Formula	System	Theory	Remark	Resistance–area product (RA) [fΩ m²]	Average probability of electron reflection [%]	Landauer conductance per unit cross-sectional area [×10¹⁵ S/m²]
the Σ3 (110) twist grain boundary in bcc Ta	-	PBEsol with spin–orbit coupling + Landauer transport	the same calculation in r2SCAN missed its lab check	0.502	46.7	0.9310
MnP-structured PtSi(010) on both sides of 7.5 F atoms per square nanometre	stacking from bottom to top, close-packed rows parallel	r2SCAN + Landauer transport	this method missed its lab check on sharp joins of pure metals; an idealized interface	4.18	64.2	0.1537